Within DFT-r2SCAN, an ultrathin sheet of ordered In0.5Ga0.5Te (remark: doubtful) is found to have a valence band maximum below the vacuum level of 5.64 eV.
As measured, Al0.5In0.5N (alloy, wurtzite, P63mc) has an optical gap of 2.56 eV (film, sputtered on sapphire, degenerate n-type 10^20-10^21 cm-3, Burstein-Moss shifted). Within HSE06@PBE, InAlN2 in I-42d (+2.4% biaxial strain in the (001) plane) is found to have a theoretical minimum direct band gap of 2.297 eV.
Within GLLB-SC, Ta2NbVO10 in Pm, #6 ((100) in-plane biaxial strain of +2%) (remark: doubtful) is found to have a hole eff. mass (directional harmonic avg.) of 2.991 mₑ.
rosiaite-type NiSb2O6 was studied in DFT-PBEsol, where its bulk modulus equals 147 GPa.